Calculated properties

## H2(ads) on (Al,Co)-terminated CoAl(110) with H preadsorbed at 6.6 nm⁻², simulation cell of 0.91 nm² in the surface plane
rev-vdW-DF2 results
remark: a stray imaginary mode, so a lower structure may lie near; an adsorbed state may be short-lived; only a state on top of the layer, and a chemisorbed one may have been missed
H-H bond length within the adsorbate: 0.75 Å

## H2 on F-precovered Ir(211) (14.6 F/nm²), simulation cell of 1.09 nm² in the surface plane
rev-vdW-DF2 results
remark: the layer has a lower arrangement that the search missed
H-H bond length within the adsorbate: 0.75 Å

## H2 adsorbate on a tetragonal WSi2(112) slab with Si termination and a pre-existing H adlayer of 9.6 atoms nm⁻², simulation cell of 1.24 nm² in the surface plane
rev-vdW-DF2 results
H-H bond length within the adsorbate: 0.75 Å

## H2 adsorbed on Al-terminated Al3Ta(110) precovered with 2.9 I per nm², simulation cell of 1.4 nm² in the surface plane
rev-vdW-DF2 results
H-H bond length within the adsorbate: 0.75 Å

## H2 adsorbed on Al-terminated RuAl(100) precovered with 20.5 H per nm², 1.07 nm² cell
rev-vdW-DF2 results
H-H bond length within the adsorbate: 0.78 Å